Within r2SCAN+rVV10, a free-standing (-101) film of 8 cation layers cut from monoclinic (P21/c) ZrO2 (with 3 × (O replaced by 2 F) on each face per 35 Å² cell) (remark: not checked against measurements) is found to have a surface energy per unit area (mean of both faces, relative to the crystal and free HF and H2O at 0 K) of -1.0 J/m^2, an energy with respect to the bulk monoclinic (P21/c) phase and isolated HF and H2O molecules at 0 K of -267.0 meV per cation, an E_sub per substitution of 2 F for one O on the pristine slab, using HF and producing H2O (negative when energetically favoured) of -1.930 eV, an absolute electrostatic potential energy difference between the vacuum regions on either side of the slab of 0.00 eV and a change in ionization potential relative to the bare film (from the bulk VBM, averaged over both surfaces) of 1.70 eV. Within one-shot HSE06 on r2SCAN+rVV10 orbitals and geometries, a free-standing (100) slab of antipolar orthorhombic (Pbca) HfO2 with 6 cation layers (indexed in a 10.0 × 5.2 × 5.0 Å basis, double-sided HF adsorption, 2 per side per 26 Å² cell) (remark: not checked against measurements) is found to have a surface energy per unit area (mean of both faces, relative to the crystal and free HF at 0 K) of -0.8 J/m^2, an E_rel w.r.t. monoclinic P21/c bulk and HF(g) at 0 K of -164.4 meV per cation, an energy of the parent bulk crystal relative to the bulk monoclinic (P21/c) phase of 56.9 meV per cation and a reaction energy per HF taken up by the bare film (negative if exothermic) of -2.270 eV. Within r2SCAN on r2SCAN+rVV10 geometries, an isolated slab with 4 metal-atom layers built from bulk ferroelectric Pca21 Hf0.5Zr0.5O2 in the (010) orientation (polar along c, Hf and Zr ordered in alternate layers, after adsorption of 2 H2O on each face of the 27 Å² cell) (remark: the same calculation in r2SCAN+rVV10 missed its lab check) is found to have a surface energy per unit area (mean of both faces, relative to the crystal and free H2O at 0 K) of -0.1 J/m^2 and a reaction energy per H2O taken up by the bare film (negative if exothermic) of -1.727 eV.